First-principles data

| Crystal | Symmetry | Case | Functional | Remark | Result |
|---|---|---|---|---|---|
| cyclo[CH(SiH3)CHCHCHCH](a) → cyclo[CH(SiH2)CHCHCHCH](a) + H(a) step on a Mo5Si3(110) slab with Si termination | - | - | harmonic transition-state theory on RPBE//rev-vdW-DF2 | it probably has a faster way to split; no saddle was found on the path | log10(kf/s⁻¹) at 200 °C 11.3; log10(kf/s⁻¹) at 300 °C 11.7; log10(kf/s⁻¹) at 400 °C 12.0; log10 kb (s⁻¹ per site, unit coverages) at 300 °C 4.1; reactive sticking coefficient at 300 °C (log10) -4.5 |
| Si(100)-(2×1) surface with all dimers doubly occupied by Br (one per dimer atom) | - | recoil ejection of SiBr from the surface, single 17.36 eV recoil event, entire SiBr fragment knocked perpendicularly away from the surface, initially held by 3 Si–Si bonds with its Si atom 2.10 Å lower than the highest atom, lateral cell area 1.18 nm², 0 K | r²SCAN molecular dynamics | - | rise in potential energy 77.09 fs into the simulation 8.23 eV; rise in potential energy 90.5 fs into the simulation 8.71 eV; rise in potential energy 103.54 fs into the simulation 8.65 eV |
| the aqueous cleavage of the In-O bond of In(OH)2(H2O)-OGa(OH)2(H2O) (a cluster model of an oxide of In, Ga, Zn or Sn, such as IGZO or ITO) by oxalic acid | - | 3 further explicit waters, etchant at 1 mol/L, a path on which the metal first binds the new group | LC-ωPBE-D3(BJ)/SMD//B3LYP-D4 | this method missed its lab check; the change with temperature is unreliable; the metal has fewer neighbors than in many solids, so may react far more easily than its film; the metal may hold too few waters; ωB97M-V's barriers on metals are below measured ones; forms with a further bridge, which can be much lower, were left out | base-10 logarithm of the per-bond Eyring rate in s⁻¹ at 80 °C and an etchant concentration of 1 mol L⁻¹ 4.9 |
| C | #227 | substitutional vanadium dopant, total magnetic moment 1 μB for q = 0 and 2 μB for q = -1 | r2SCAN | such values missed their lab check | luminescence band width at 0 K for capture of an electron by the defect with charge 0 0.15 eV; luminescence band width at 0 K for capture of a hole by the defect with charge -1 0.14 eV |
| a-InGaZnO (In:Ga:Zn = 3:2:1) | - | Zn atom (neighbours O at 1.93, 1.97 and 2.03 Å; H at 1.64 Å; nearest metal Zn at 3.12 Å; 1.64 Å from the defect) at an O vacancy holding one H (charge +1; as H on metal; the missing O was bonded to 1 In, 1 Ga and 1 Zn; nearest metals Ga at 1.8 Å, Zn at 1.9 Å, In at 2.3 Å, Ga at 3.2 Å and Ga at 3.5 Å) | r²SCAN ΔSCF | not checked against measurements; a learned potential made the glass; without the cell's charged background, about 0.2 eV higher per unit of positive charge | Zn 2p BE shift vs. mean Zn BE of the defect-free film 0.48 eV |
| hydroxylated bixbyite In2O3(111), with 3.4 bridging OH per nm² | - | surface In atom (bonded to 5 O; 1.5 Å below the adsorbate-free surface's top heavy atom) beside reacted Hf(NEtMe)4 (turned into C12H33HfN4 (with H from the slab, on O)), coverage 0.56 per nm² | r²SCAN ΔSCF on r²SCAN+rVV10 geometries | its lab check passed, but had no case like this; other products may be lower | initial-state part of BE(In 3d5/2) − BE(substrate In 3d5/2) 0.49 eV |
| the gas-phase protolysis Rh(CH2CHCHCH2)Cp + HBr → Rh(CH2CHCHCH2)Br + CpH | - | - | transition-state theory with Eckart tunneling on ωB97M-V//ωB97X-D3(BJ) | this method missed its lab check on rates | log10 P_rxn (per collision, T = 100 °C, high-pressure limit) -15.9; log10 P_rxn (per collision, T = 200 °C, high-pressure limit) -13.5; log10 P_rxn (per collision, T = 300 °C, high-pressure limit) -11.9; log10 P_rxn (per collision, T = 400 °C, high-pressure limit) -10.8 |
| Ge(100)-(2×1), with one SH and one H on each dimer, and every SH on the same side of the row | - | recoil ejection of H from the surface, kick along the outward normal to the H atom, which has 1 H-Ge bond to the surface and lies 0.89 Å below the highest atom, 1.28 nm² cell at 0 K | RPBE on r²SCAN geometries | the same calculation in r2SCAN missed its lab check on differences between elements' cohesive energies | frozen-geometry removal energy E_rem of neutral H 2.94 eV |
| a-InGaZnO (In:Ga:Zn = 2:1:1) | - | O atom (bonded to 2 In and 1 Ga at 1.89 to 2.12 Å), defect-free quenched configuration #8 | LAK on r²SCAN geometries | such values missed their lab check; a learned potential made the glass | ¹⁷O quadrupolar coupling constant C_Q 4.45 MHz |
| parallel bilayer of GaSe-type InS on ZrSe2 midway between AbC AbbA and AbC BccB stacking | - | anion positions in capital letters, lowest plane first, strained to remove the lattice mismatch | optB86b-vdW | not checked against measurements | electrostatic potential difference (vacuum above minus vacuum below) -10.7 mV |
| gaseous LaEt2(OH) | - | name: diethyl(hydroxo)lanthanum | ωB97X-D3(BJ) | - | Hirshfeld charge of the lanthanum atom 0.85 e; q_Hirshfeld per Et ligand -0.25 e; sum of Hirshfeld atomic charges over the OH ligand -0.36 e |
| Si_B-doped cubic BN (F-43m) at 3.12% B-site occupancy (2.7×10^21 cm^-3) | - | periodically doped with neutral impurities, r2SCAN cell parameters from before doping, excluding SOC | TASK on r²SCAN geometries | the same calculation in HSE06 missed its lab check | optical effective mass of the undoped host in the rigid-band approximation at the same electron concentration 0.420 m_0; unscreened Drude plasma frequency of the pure host with equivalent rigid-band electron doping 2.95 eV |